DFT results

Ga<sub>2</sub>Al<sub>2</sub>PSbAs<sub>2</sub> in Fmm2; LDA; harmonic mean of the directional hole effective masses 0.171 m_0; energy of mixing ΔE<sub>mix</sub> (reference states: Ga<sub>2</sub>Al<sub>2</sub>PAs<sub>3</sub> and Ga<sub>2</sub>Al<sub>2</sub>PSb<sub>3</sub>, both in space group Fmm2) 8.891 meV atom⁻¹
SrSnSe<sub>2</sub> in R-3m; mTASK; harmonic mean of the directional hole effective masses 0.368 m_0
Mg2GaSbN4 in Pmn21; r2SCAN (remark: doubtful); harmonic mean of the directional hole effective masses 0.739 m_0
Na<sub>2</sub>AsInTe<sub>4</sub> in P2/m; MVS (remark: doubtful); harmonic mean of the directional hole effective masses 0.711 m_0
Ba<sub>2</sub>SrO<sub>3</sub> in P-3m1; optB88-vdW; harmonic mean of the directional hole effective masses 1.598 m_0
AlB<sub>4</sub>N<sub>5</sub> in R3m; r2SCAN; harmonic mean of the directional hole effective masses 0.928 m_0
Mg2Cd2SeS3 in P1; PBEsol (remark: doubtful); harmonic mean of the directional hole effective masses 0.559 m_0
Sr3Al2O6 in I4/mmm; TM; harmonic mean of the directional hole effective masses 1.086 m_0
B<sub>3</sub>N<sub>2</sub>Sb in R32; r2SCAN+rVV10; harmonic mean of the directional hole effective masses 1.500 m_0
KTlPdClBr3 in Pm; r2SCAN (remark: doubtful); harmonic mean of the directional hole effective masses 2.317 m_0
MgCdHg<sub>2</sub>Te<sub>4</sub> in P-42m; SCAN+rVV10; harmonic mean of the directional hole effective masses 0.111 m_0; energy of mixing ΔE<sub>mix</sub> (reference states: MgCd<sub>3</sub>Te<sub>4</sub> and MgHg<sub>3</sub>Te<sub>4</sub>, both in space group P-43m) 2.470 meV atom⁻¹
Mg2CdHgTe4 in I-4; r2SCAN; harmonic mean of the directional hole effective masses 0.311 m_0
LiScSn<sub>2</sub>O<sub>6</sub> in R3; r2SCAN (remark: doubtful); harmonic mean of the directional hole effective masses 3.653 m_0
In2AlPSb2 in Cm; mTASK; harmonic mean of the directional hole effective masses 0.172 m_0
InB<sub>4</sub>N<sub>5</sub> in Imm2; LDA; harmonic mean of the directional hole effective masses 0.994 m_0
Cu<sub>2</sub>MgSiS<sub>4</sub> in Pc; HSE12s (remark: doubtful); harmonic mean of the directional hole effective masses 0.915 m_0